formula, case, method, remark, result
"hydroxylated monoclinic HfO2(-111), with 2.3 terminal OH and 2.3 bridging OH per nm²", "surface O atom (bonded to 2 Hf, and to Hf of the adsorbate; 0.7 Å below the adsorbate-free surface's top heavy atom) beside the adsorbed product of the step O-H* + O-Hf(NEt2)3* → (O)2Hf(NEt2)2* + HNEt2 (earlier: Hf(NEt2)4 binds at O-H and loses NEt2 as HNEt2), coverage 0.76 per nm²", PBEsol ΔSCF on r2SCAN+rVV10 geometries, "its lab check passed, but had no case like this; the product may have lower forms", oxygen 1s ionisation energy referred to the adsorbate-free surface's vacuum level after calibration against a single measured line 534.94 eV; EB(O 1s) − EB(substrate O 1s) -0.41 eV
"SiO2(101) (α-cristobalite, single SiOH: 4.9 nm⁻²)", "O atom (in C7H5O2Ru; bonded to C; one of 2 alike) of the adsorbed product of the step O-H* + RuCpEt(CO)2 → O-Ru(C5H5)(CO)2* + C2H6, adsorbed at a surface density of 0.61 × 10¹⁴ per cm²", PBEsol ΔSCF on r2SCAN+rVV10 geometries, "its lab check passed, but had no case like this; the product may have lower forms", oxygen 1s ionisation energy referred to the adsorbate-free surface's vacuum level after calibration against a single measured line 539.48 eV; EB(O 1s) − EB(substrate O 1s) 1.54 eV
"Al2O3(0001) (α phase, hydroxylated, terminal OH: 5.1 nm⁻², bridging OH: 5.1 nm⁻²)", surface O atom (bonded to 3 Al; 2.4 Å below the surface's top heavy atom; one of 14 alike), HSE06 ΔSCF on r2SCAN+rVV10 geometries, -, vacuum-referenced O 1s core-level binding energy calibrated against one experimental peak 536.24 eV; EB(O 1s) − EB(substrate O 1s) -0.25 eV